r2SCAN+U predicts that MnCr2TiO6 (R3) has a second-order elastic constant C11 of 342 GPa, a second-order elastic constant C12 of 162 GPa, a second-order elastic constant C13 of 144 GPa, a second-order elastic constant C33 of 297 GPa, a second-order elastic constant C44 of 98.3 GPa and a second-order elastic constant C14 of -3.1 GPa.